First-principles data

## NbRuAu(100) slab in No. 63, 4.6 Å thin film
r2SCAN results
surface energy σ: 2.14 J m⁻²

## Sr3MnN3 in P63/m, (0001) surface, 13.0 Å film
HSE06 results
remark: doubtful: it includes the strain energy of another functional's geometry
surface energy σ: 0.57 J m⁻²

## Bi in P63/mmc, (11-20) surface, 10.7 Å film
PBEsol+D3(BJ) results
remark: doubtful: it includes the strain energy of another functional's geometry
surface energy σ: 0.44 J m⁻²
experiment: Bi (phase not stated): mean surface energy = 0.5 J/m² (513 K)

## MgYNi2Ga2(10-10) slab in No. 164, 10.8 Å thin film
vdW-DF2 results
remark: doubtful: it includes the strain energy of another functional's geometry
surface energy σ: 1.23 J m⁻²

## ordered Zr0.8Ti0.2C(110) slab in No. 139, 6.9 Å thin film
PET-OMat-S (machine-learned potential) results
surface energy σ: 1.51 J m⁻²

## Hf3TaNb2C6(010) slab in No. 12, 14.4 Å thin film
rev-vdW-DF2 results
remark: doubtful: it includes the strain energy of another functional's geometry
surface energy σ: 3.68 J m⁻²

## Ni6SbTe2 in I4mm, (100) surface, 3.8 Å film
r2SCAN results
surface energy σ: 1.13 J m⁻²

## Sc4HfPd5(101) slab in No. 123, 12.8 Å thin film
PET-OMat-S (machine-learned potential) results
surface energy σ: 1.44 J m⁻²

## InBN2(110) slab in No. 122, 4.8 Å thin film
r2SCAN results
surface energy σ: 1.18 J m⁻²

## Ba2IrO4(001) slab in No. 139, 6.6 Å thin film
TM results
remark: doubtful: it includes the strain energy of another functional's geometry
surface energy σ: 0.55 J m⁻²

## Ca2NiCu(11-20) slab in No. 160, 6.1 Å thin film
HSE06 results
remark: doubtful: it includes the strain energy of another functional's geometry
surface energy σ: 0.79 J m⁻²

## ZrZn3 in P63/mmc, (0001) surface, 10.8 Å film
LDA results
remark: doubtful: it includes the strain energy of another functional's geometry
surface energy σ: 1.76 J m⁻²

## MgZrNi2 in Amm2, (010) surface, 8.4 Å film
HSE06 results
remark: doubtful: it includes the strain energy of another functional's geometry
surface energy σ: 1.67 J m⁻²

## CoCu8(001) slab in No. 139, 7.1 Å thin film
PBEsol results
remark: doubtful
surface energy σ: 1.94 J m⁻²

## CoPt2Ni(110) slab in No. 25, 8.6 Å thin film
EAM (force field) results
surface energy σ: 2.33 J m⁻²

## Sr2ZnPBi in P21/m, (010) surface, 8.9 Å film
PBEsol+D3(BJ) results
remark: doubtful: it includes the strain energy of another functional's geometry
surface energy σ: 0.99 J m⁻²